First-principles data

1. Li3CoCr3O8 (space group R-3m): r2SCAN+U energy separation to the next valence band of the same spin 0.07 eV
2. TiTl₂O₃ (space group Pnma, orthorhombic): DFT (r2SCAN) hydrostatic bulk modulus 25.3 GPa